DFT results

At the rev-vdW-DF2 level, AlMe2Cl adsorbed on Ru(0001), with a full layer of H in fcc hollows (coverage 0.99 per nm², intact) (remark: not checked against measurements; counts from the monomer, though the vapour can be largely dimers) shows an adsorption energy (negative if bound) of -0.50 eV.
At the RPA@PBEsol//r²SCAN+rVV10 level, SiCl$_{4}$ on the pristine trigonal α-quartz SiO$_{2}$ (0001) surface closed by siloxane bridges (coverage 0.70 per nm², intact) (remark: not checked against measurements) shows an adsorption energy (negative if bound) of -0.25 eV.
According to RPBE-D3//r²SCAN+rVV10, Si$_{2}$Cl$_{6}$ on the hydroxylated (0001) face of alpha-phase Al$_{2}$O$_{3}$ bearing 15.3 bridging OH nm⁻² (coverage 0.73 per nm², intact) (remark: not checked against measurements; partly dissociated, with a bond stretched by over 18%; a bond of the surface opens) has an adsorption energy (negative if bound) of -0.71 eV.
According to ωB97M-V//r²SCAN+rVV10, AlCl₃ on hydroxylated m-HfO₂(-111) (2.3 terminal OH, 2.3 bridging OH, 2.3 H₂O per nm²) (non-dissociative adsorption, θ = 0.76 nm⁻²) (remark: not checked against measurements; counts from the monomer, though the vapour can be largely dimers; a bond of the surface opens) has an adsorption energy (negative if bound) of -3.04 eV.